First-principles data

With BEEF-vdW, we obtain for the Bi(Hf) defect in Ba3 Hf2 O9 Zr1 [P3̄m1] (on 1 of 6 sublattice sites) (remark: doubtful: it includes the strain energy of another functional's geometry) a substitution energy E_sub of 8.67 eV.